PBEsol predicts that wolframite-type gallium tantalate (under uniaxial strain of +1% in the [100] direction) (remark: without LO-TO splitting) has a highest zone-center phonon of 816 cm-1.
mBEEF gives BiKSeTe in R3m, rhombohedral a hole mass (harmonic mean over directions) of 1.764 m_e.